DFT results

At the HSE06 ΔSCF on r2SCAN geometries level, an In atom (with a share of the trapped electrons; neighbours O at 2.11, 2.20 and 2.20 Å; nearest metal Zn at 2.87 Å; 3.75 Å from the defect) at an O vacancy holding one H (charge -1; as H on metal; the missing O was bonded to 1 In and 2 Ga; nearest metals Ga at 1.7 Å, Ga at 1.8 Å, In at 2.5 Å, Ga at 3.4 Å and Zn at 3.4 Å) in a-InGaZnO4 cooled at a rate of 270 × 10¹² K/s (remark: not checked against measurements; a learned potential made the glass; metals trap two of the electrons, and in HSE06 such forms are almost never as stable as charge +1; includes a lasting rearrangement of the glass; without the cell's charged background, about 0.2 eV higher per unit of positive charge) shows a ΔEB(In 3d) with respect to the pristine-film In average of -0.09 eV.